| compound | space group | system | functional | remark | result |
|---|---|---|---|---|---|
| cubic TiSrO3 | - | Cu(i) center | DD-RSH-CAM | a further charge may be stable; a lower state may be missing; this method missed its lab check | maximum stable charge state, q_max 3 e; lowest stable charge state q 0.00 e |
| free pair of neutral fluorine and arsenic atoms | - | lowest electronic state found | scalar-relativistic r2SCAN | - | energy of the HOMO with the atoms 0.15 Å apart -2.79 eV; energy of the HOMO with the atoms 0.2 Å apart -3.24 eV; energy of the HOMO with the atoms 0.25 Å apart -3.03 eV; energy of the HOMO with the atoms 0.3 Å apart -3.09 eV; energy of the HOMO with the atoms 0.35 Å apart -3.58 eV; energy of the HOMO with the atoms 0.4 Å apart -4.43 eV |
| gas-phase dissociative ionization e⁻ + InMe(NEt2) → In(NEt2)⁺ + CH3 + 2 e⁻ | - | - | ωB97M-V//ωB97X-D3(BJ) | not checked against measurements | 0 K thermochemical threshold energy 7.53 eV |
| 4H-SiC | P63mc | V(Si)–H(i) center, 4H polytype, charge -3, Cs symmetry, local vibrational mode: the 3rd highest of 3 found about its light atoms, a bend or wag of H across its bond to C | DFT-r2SCAN | further local modes may be missing | ¹²C→¹³C isotope shift of the harmonic frequency for one C atom 1.10 Å from the defect's H -8.1 cm^-1 |
| Cu2SrSi2 | I4/mmm | - | RPBE | not checked against measurements | squared Drude plasma frequency (ħω_p)² along a 26.4 eV²; ħ²ω_p² (Drude, E ∥ c) 40.0 eV² |
| reaction POBr(g) → PO(g) + Br(g) | - | - | B2GP-PLYP-D3(BJ)//ωB97X-D3(BJ) | not checked against measurements | dissociation energy at 0 K 3.01 eV |
| non-polar orthorhombic HfO2 (space group Pbcn) | - | clamped to the polar phase's (001) plane at -3% biaxial strain, in its own lowest orientation | r2SCAN+rVV10 | - | cell volume divided by the number of cation sites 35.77 Å³; σ_∥ (mean in-plane stress, tensile positive) -6.3 GPa |
| calcium-doped wurtzite ZnO (25% of cation sites) | - | (0001) film at 0% biaxial strain, one quasi-random Zn36Ca12O48 cell, single domain | DFT-PBEsol | not checked against measurements | elastic stiffness constant C11 168 GPa; elastic stiffness constant C12 109 GPa; elastic stiffness constant C13 97 GPa; elastic stiffness constant C33 134 GPa; elastic stiffness constant C44 33 GPa |
| amorphous phase of In-Ga-Zn-O with 1:3:6 cation stoichiometry | - | Zn atom (bonded to 5 O; 3.78 Å from the defect) at an O vacancy (charge +2; the missing O was bonded to 1 In, 2 Ga and 1 Zn; nearest metals Zn at 2.3 Å, In at 2.6 Å, Ga at 2.8 Å, Ga at 2.9 Å and Ga at 3.1 Å) | HSE06 on r2SCAN geometries | such values missed their lab check; a learned potential made the glass | ⁶⁷Zn NMR quadrupolar coupling parameter C_Q 26.2 MHz |
| heavily silicon-doped ZnO (P63mc, 2.78% of the zinc replaced, 1.2×10²¹ dopant atoms/cm³) | - | periodic array of neutral dopants, at the undoped r2SCAN lattice, no spin-orbit coupling | DFT-r2SCAN | not checked against measurements | Fermi energy measured from the bottom of the conduction band for rigid filling of the undoped host bands with as many electrons 1.677 eV; rigid-band density of states at the Fermi level of the undoped host at the same electron concentration 3.1e+21 per eV per cm³ |
| amorphous In-Zn-O with In:Zn = 1:2 | - | O atom (neighbours Zn at 2.00 Å (which has 4 O), Zn at 2.07 Å (4 O), In at 2.13 Å (3 O), In at 2.22 Å (5 O); 5.96 Å from the defect) at an O vacancy holding one H (charge 0; as H on metal; the missing O was bonded to 4 Zn; nearest metals Zn at 1.7 Å, Zn at 1.8 Å, Zn at 2.3 Å, Zn at 3.2 Å and Zn at 3.4 Å) | LAK on r2SCAN geometries | a learned potential made the glass; this form is never the stable one in HSE06 | s-like net spin within the atom's PAW radius 0.006 electrons; p spin population ρ_p inside the atom's PAW sphere 0.064 electrons |
| otherwise H-terminated Si(110) | - | band of the symmetric Si-H stretch of SiH2 bonded to Cl and Si (one mode per cell) at the reacting site after the step SiH2Cl2(g) → SiH2Cl* + Cl* (at two bonded surface atoms (bare Si and bare Si)), 1.3 nm² cell | rev-vdW-DF2 | the product may have lower forms | wave number (harmonic) 2148 cm^-1 |
| gaseous In(allyl)3 | - | name: tris(allyl)indium | ωB97M-V without VV10//ωB97X-D3(BJ) | not checked against measurements | orientationally averaged static electronic polarizability 22.8 Å³ |
| gas-phase dissociative ionization e⁻ + AlPhCl2 → AlCl2 + Ph⁺ + 2 e⁻ | - | - | PBE0-D3(BJ)//ωB97X-D3(BJ) | not checked against measurements | 0 K thermochemical threshold energy 12.11 eV |
| R3m-structured InGaZnO4 with 7.7×10²⁰ Sn atoms per cubic centimeter in place of 6.25% of its Ga atoms | - | crystal with Ga and Zn in separate layers, periodic array of neutral dopants, at the undoped r2SCAN lattice, no spin-orbit coupling | DFT-r2SCAN | the same calculation in HSE06 missed its lab check | theoretical change in E_g on adding as many electrons to the undoped host in jellium -0.001 eV; optical bandgap increase of the undoped host with as many excess electrons in a homogeneous neutralizing background 1.007 eV; optical effective mass m*_opt of the dopant-free host with as many extra electrons and a uniform neutralizing background 0.390 m_e; unscreened free-carrier plasma energy of the undoped crystal with as many electrons and a uniform neutralising background 1.65 eV |
| gaseous Rh(SiH3)⁻ | - | doublet, anion of: (silyl)rhodium | ωB97X-D3(BJ) | - | stockholder (Hirshfeld) charge on Rh -0.45 e; q_Hirshfeld(SiH3) -0.55 e; integrated spin density on the Rh atom (Hirshfeld partitioning) 1.00; Hirshfeld spin population of the silyl group 0.00 |